First-principles data

Formula; Space group; Case; Theory; Remark; Electron affinity (EA) [eV]; experiment
triclinic As2S3; P-1, no. 2; freestanding sheet, 2 ML; r2SCAN+D3(BJ); -; 3.57; -
(10-10) 4H-ZnSe surface; -; thickness t = 3.5 Å; DFT-r2SCAN; -; 3.35; ZnSe (F-43m): electron affinity 4.09 eV (approximate value)
(100) monoclinic LuLaS3 surface; P21/m, no. 11; thickness t = 13.7 Å; DFT-PBE; -; 3.39; -
(11-20) α-GaLiO2 surface; -; thickness t = 5.8 Å; WC; -; 3.49; -
(010) monoclinic ZnGeN2 surface; P21/c, no. 14; thickness t = 9.6 Å; DFT-PBEsol; -; 4.34; -
MoW2S6; -; neutral Mo vacancy in a sheet, 36-atom cell; DFT-HSE06; -; 5.33; -
Ga2AsBi; R3m; (11-20) surface, 4.2 Å film; DFT (LDA); -; 3.93; -
(11-20) rhombohedral Sn2CGe surface; R3m, no. 160; thickness t = 7.8 Å; DFT (LDA); -; 4.20; -
GaSb; -; (110) surface slab, ca. 11 Å thick, outermost antimony exchanged for arsenic; DFT-PBEsol; -; 4.34; -
Si2GeN4; P21/m; (010) surface, 5.9 Å film; DFT (LDA); -; 4.70; -
(111) cubic Li2O surface; Fm-3m, no. 225; thickness t = 5.3 Å; DFT-PBEsol; -; 1.01; -
monoclinic MoW2S3Se3; Cm, no. 8; freestanding sheet, 2 ML; DFT-PBEsol; doubtful; 4.11; -
Ga3PAsSb; Imm2; (100) surface, 8.1 Å film; DFT (LDA); -; 4.29; -
HfSn2S5Se; Cm; sheet, 2 layers; HSE06@PBE; -; 5.32; -
cristobalite-like GeSe2; I-42d; (110) surface, 8.2 Å film; DFT-r2SCAN; -; 4.56; -
rutile SnO2; P42/mnm; (001) surface, 4.8 Å film; revTPSS; -; 5.50; SnO2 (P42/mnm): electron affinity 4.45 eV
W2S3Se; P2/m; sheet, 4 layers; rev-vdW-DF2; -; 4.03; -
(11-20) trigonal SnSi5 surface; P3m1, no. 156; d_slab = 8.0 Å, hydrogen termination; PW91; -; 3.56; -
(0001) β-Si3N4 surface; P63/m, no. 176; thickness t = 4.4 Å; HSE06@PBE; -; 4.08; Si3N4 (amorphous): electron affinity 2.1 eV
wulfenite (MoPbO4); -; (001) slab, thickness t = 9.0 Å; DFT-PBEsol; -; 4.47; -
(11-20) rhombohedral BiNbLi2O6 surface; R-3, no. 148; thickness t = 7.8 Å; DFT-PBEsol; -; 6.03; -
(001) B1 RbF surface; -; thickness t = 11.5 Å; DFT-r2SCAN; -; 0.36; -
(11-20) rhombohedral Al2CS surface; R3m, no. 160; thickness t = 8.6 Å; DFT-HSE06; -; 3.74; -
In5GaTe6; -; sheet; DFT-PBEsol; -; 3.90; -